We ran harmonic transition-state theory on optB88-vdW//rev-vdW-DF2 on SiH<sub>2</sub>I<sub>2</sub>* → SiHI<sub>2</sub>* + H* on Co/Si-terminated CoSi(100) with 3.2 Me-amd per nm² (1.56 nm² cell, Me-amd: N,N'-dimethylacetamidinate) (remark: the same calculation in rev-vdW-DF2 missed its lab check on clean surfaces' barriers; the layer has a lower arrangement that the search missed; the barrier may be too low, as DFT didn't follow the whole path; any barrier to entering the layer is left out) and found that its common logarithm of the reaction probability per surface collision from the gas phase at 300 °C, layer blocking not included is -4.7.
We ran DD-r²SCAN on the (Be<sub>C</sub> + Si<sub>C</sub>) complex in cubic diamond (carbon) (most stable geometry for each charge state) and found that its transition level ε(0/−1) measured from the VBM is 3.95 eV, its pressure coefficient of the (0/-1) transition level relative to the valence band maximum is 17 meV/GPa and its pressure coefficient of E<sub>C</sub> − ε(0/-1) is -12 meV/GPa.
We ran GGA-PBEsol on the band of the wag of SiH2 bonded to Cl and O (one mode per cell) at the reacting site after the step O-SiMe3* + SiH2Cl2 → O-SiH2Cl* + SiMe3Cl (earlier: SiMe3(NMe2) binds at O-H and loses NMe2 as HNMe2) on (101)-oriented alpha-cristobalite SiO<sub>2</sub> with 4.9 Q3 Si-OH surface sites per nm² (cell covering 1.6 square nanometres) (remark: such values missed their lab check in r2SCAN+rVV10; the product may have lower forms) and found that its harmonic frequency ω is 850 cm-1.
When the (Mg<sub>Al</sub> + N<sub>O</sub>) complex in α-aluminum(III) oxide [R-3c, #167] (charge -1, spin 1/2, about C1 symmetry, nucleus: Mg with 5 O at 1.93 to 2.12 Å and 1 N at 2.18 Å, part of the defect, 2.18 Å from the atom with the most spin) is calculated with r²SCAN on HSE06 geometries, the magnesium-25 quadrupole coupling constant eQV_zz/h is 4.43 MHz and the ∫(ρ↑ − ρ↓) dV over the atom's Voronoi cell is 0.022 electrons.
When the ZrHF<sub>3</sub>* → ZrF<sub>3</sub>* + H* step on Al-terminated D0₂₃-ZrAl<sub>3</sub>(110) is calculated with optB88-vdW//rev-vdW-DF2 (remark: this method puts whole depositions too far uphill), the energy of reaction with all species adsorbed separately is 0.58 eV.
We ran r²SCAN+rVV10 on the band of the N-C stretch of CH2 bonded to C and N (mixed with the C-C stretch of CH3 bonded to C; the lower in wavenumber of 2 such; 2 modes per cell) at the reacting site after the step Hf(NEtMe)4 → Hf(NEtMe)3* + NEtMe* on bare Si(100), with buckled dimers (p(2×2)) (1.2 nm² cell) (remark: the product may have lower forms) and found that its mean length of the bonds involved in the stretch is 1.480 Å, its axial component of the bond's Cartesian interatomic force constant is 15.4 eV/Å² and its contrib. of named motion to band is 44 %.
When a Ga atom (bonded to 4 O; 3.94 Å from the defect) at interstitial H (charge -1; as a hydroxyl; nearest metals Zn at 2.2 Å, Zn at 2.4 Å, Ga at 2.5 Å, Ga at 3.0 Å and Ga at 3.0 Å) in amorphous gallium zinc oxide with an atomic Ga:Zn ratio of 1:1 is calculated with HSE06 on r²SCAN geometries (remark: such values missed their lab check; a learned potential made the glass; metals trap two of the electrons; includes a lasting rearrangement of the glass), the ⁷¹Ga quadrupolar coupling constant C_Q is 10.4 MHz.
We ran r²SCAN on PBEsol geometries on Y_Au at the 60° 1/2⟨110⟩ dislocation in gold [Fm-3m, #225] (dislocation with b = 1/2⟨110⟩ lying along ⟨110⟩ in the (111) slip plane, defect–image distance 8.7 Å along the line) (remark: this method missed its lab check in other metals) and found that its defect–dislocation binding energy, positive for attraction is 0.29 eV.
We ran G0W0@ωB97X-D3(BJ)//ωB97X-D3(BJ) on gaseous NiH(dmamp) (name: (1-dimethylamino-2-methyl-2-propoxo)hydridonickel) (remark: not checked against measurements) and found that its ionization energy of occupied level 1, counted from the highest, degenerate levels grouped is 8.7 eV, its ionization energy of occupied level 2, counted from the highest, degenerate levels grouped is 9.1 eV, its ionization energy of occupied level 3, counted from the highest, degenerate levels grouped is 9.1 eV, its ionization energy of occupied level 4, counted from the highest, degenerate levels grouped is 9.3 eV, its ionization energy of occupied level 5, counted from the highest, degenerate levels grouped is 9.4 eV and its ionization energy of occupied level 6, counted from the highest, degenerate levels grouped is 9.5 eV.
When the reaction N (adatom) + Sb (top layer) → N (top layer) + Sb (adatom) (incorporation of an adatom) on clean Si(001)-2×1, with its top layer of Sb (2.36 nm² cell) is calculated with HSE06-D3(BJ)//r²SCAN+rVV10 (remark: not checked against measurements; includes a rearrangement of the surface), the reaction energy for incorporation (negative = exothermic) is -2.20 eV.
When the gas-phase dissociation Ta(NtBu)(NH2) → Ta(NtBu) + NH2 is calculated with CCSD(T)//ωB97X-D3(BJ) (remark: not checked against measurements; spin-contaminated), the energy required to break the bond at T = 0 K is 4.10 eV.
We ran r²SCAN on HSE06 geometries on Al on In's site next to Al on In's site in bixbyite In2O3 [Ia-3] (charge +1, spin 1/2, on the In site with 6 O at a mean 2.18 Å and the In site with 6 O at a mean 2.19 Å, about C1 symmetry, nucleus: In with 6 O at 2.11 to 2.34 Å, 2.34 Å from the atom with the most spin) and found that its e²Qq/h of ¹¹⁵In is 198 MHz and its ∫(ρ↑ − ρ↓) dV over the atom's Voronoi cell is -0.004 electrons.
We ran harmonic transition-state theory on r²SCAN+rVV10//rev-vdW-DF2 on the reaction CHCCCHCHO* + O* → CHCCCHCO* + OH* on the Rh(100) surface (remark: the same calculation in rev-vdW-DF2 missed its lab check on barriers) and found that its log10 of the forward rate constant in site⁻¹ s⁻¹ at 200 °C and unit coverages is -0.5, its log10 of the forward rate constant in site⁻¹ s⁻¹ at 300 °C and unit coverages is 1.8, its log10 of the forward rate constant in site⁻¹ s⁻¹ at 400 °C and unit coverages is 3.4 and its log10 of the reverse reaction rate per site in s⁻¹ at unit coverages and 300 °C is -2.5.
When the reaction Si-O + CH3OH → Si-OCH3 + H-O of one molecule with one Si-O bond in Si<sub>30</sub>C<sub>10</sub>O<sub>55</sub>H<sub>30</sub> supercell representing OSG (SiCOH) with 1 terminal methyl per 3 Si (at the saddle point for breaking a typical 1.6 Å bond between the Si under attack (4 O neighbors) and the leaving O (2 Si neighbors, bond angle 147°)) is calculated with r²SCAN+rVV10 (remark: the glass is a bond-switching model; leaves out any barrier to the bond's final parting), the QTAIM charge of the attacked Si center is 3.26 e, the leaving O Bader charge is -1.54 e, the Bader charge of the oxygen from the molecule is -1.34 e and the Bader charge on the transferred H atom is 0.64 e.
We ran r2SCAN meta-GGA on O interstitial adjacent to the Ga-terminated GaAs(001)/Al<sub>2</sub>O<sub>3</sub> interface (0.5 Å into the GaAs from interface 2, the lower cation-terminated (001) face of GaAs against Al2O3, bonded to 1 As + 1 Ga at charge 0, bonded to 1 Al + 2 Ga at charge -2, Fermi level at the VBM of GaAs, against O2 molecules) (remark: one site in one model; not checked against measurements) and found that its ΔH<sub>f</sub> (q = 0) is -1.40 eV.
We ran HSE06 on r²SCAN geometries on a Zn atom (bonded to 4 O and 1 H; to 5 O without the defect; 1.93 Å from the defect) at an O vacancy holding two H (charge 0; as two H on metals; the missing O was bonded to 2 Ga and 2 Zn; nearest metals Zn at 1.9 Å, Ga at 2.0 Å, Ga at 2.1 Å, Zn at 2.4 Å and Zn at 3.4 Å) in a-InGaZnO (In:Ga:Zn = 1:3:2) (remark: such values missed their lab check; a learned potential made the glass) and found that its C_Q(⁶⁷Zn) is -13.4 MHz.
When a shorted capacitor of tetragonal (P4mm) PbTiO3 (001) between Al(001) electrodes (16 cation planes thick, ending in TiO2 below and PbO above, fcc Al strained to fit the film, abrupt single-domain model, polarized away from the top interface, planes counted from the interface that the polarization points away from) is calculated with r²SCAN+rVV10 (remark: not checked against measurements; an electrode reconstructed), the average Bader charge of the cations in cation plane 13 is 1.42 e, the average Bader charge of the cations in cation plane 14 is 2.26 e, the average Bader charge of the cations in cation plane 15 is 1.42 e and the average Bader charge of the cations in cation plane 16 is 1.87 e.
We ran HSE06 on r²SCAN geometries on an In atom (bonded to 5 O at 2.00 to 2.43 Å) in amorphous indium gallium oxide with an atomic In:Ga ratio of 2:1 (non-defective cell, melt-quench realization 7) (remark: such values missed their lab check, which had only other elements; a learned potential made the glass) and found that its C_Q (e²qQ/h) of ¹¹⁵In is -301 MHz.
When gaseous SbF2Cl (name: chlorodifluoroantimony) is calculated with binary-encounter-Bethe (BEB) theory on G0W0 levels//ωB97X-D3(BJ) (remark: this method missed its lab check), the peak electron-impact total ionization cross section (TICS) is 9.17 Å².
We ran harmonic transition-state theory on optB88-vdW//rev-vdW-DF2 on the reaction Al(CH3)2Cl* → Al(CH3)2* + Cl* on Al-terminated θ-CuAl2(001) precovered with 2.2 Me-amd per nm² (1.83 nm² cell, Me-amd: N,N'-dimethylacetamidinate) (remark: the same calculation in rev-vdW-DF2 missed its lab check on clean surfaces' barriers; the layer rearranges into a lower form than its reference; the layer has a lower arrangement that the search missed; counts from the reactant's rearranged layer; the top may be too high, as its layer is in a higher form than the reactant's; may be too fast, as any rise to the separated fragments isn't counted) and found that its log10 k<sub>fwd</sub> (s⁻¹) at 200 °C is 8.1, its log10 k<sub>fwd</sub> (s⁻¹) at 300 °C is 9.0 and its log10 k<sub>fwd</sub> (s⁻¹) at 400 °C is 9.5.
When wurtzite Zn0.67Mg0.33O with Ce on 2.08% of the cation sites and compensating vacancies on 2.08% of the cation sites (stress-free, one quasi-random Zn30Mg16CeO48 cell, uniform polarization reversal through the layered hexagonal structure) is calculated with r²SCAN+rVV10 (remark: not checked against measurements), the end-point energy difference of the switching path (final minus initial) at fixed dopant arrangement is 0.8 meV per formula unit and the half the switched polarization along c is 85.4 μC/cm².
When the Mo<sub>Si</sub> defect in 3C-carborundum [F-43m, #216] (3C, charge 0, S = 1, approximate T<sub>d</sub> symmetry) is calculated with HSE06 hybrid DFT, the total net spin on carbon atoms is 0.18 electrons, the total net spin on molybdenum atoms is 1.57 electrons and the total net spin on silicon atoms is 0.25 electrons.
When the Hg<sub>Ti</sub> defect in rutile (titanium(IV) oxide) (M<sub>tot</sub> = 0 μ_B at q = 0, M<sub>tot</sub> = 1 μ_B at q = -1, metastable state at q = 0) is calculated with HISS + one-dimensional multiphonon theory with HSE06 coupling (remark: one charge is never the lowest (negative U); depends on the cell's size; such values missed their lab check badly, and real capture can be far faster), the direct multiphonon electron capture cross-section at 300 K, charge state 0 is 2e-20 cm².
When a Ga vacancy near the HfO<sub>2</sub>/GaN(0001) interface (interface 1: Ga-polar GaN(0001) against HfO<sub>2</sub>, site 6.1 Å into GaN with 4 N neighbours) is calculated with r2SCAN meta-GGA (remark: one site in one model; a metastable level in HSE06; not converged with the cell's size; the same calculation in HSE06 missed its lab check), the energy of the -2/-3 transition level relative to the valence-band edge of GaN is 1.31 eV.